Ga4AlAs5 (I-4) by r2SCAN+D3(BJ) → m_e* 0.07 m0
cubic AlP by DFT (LDA) → m_e* 0.31 m0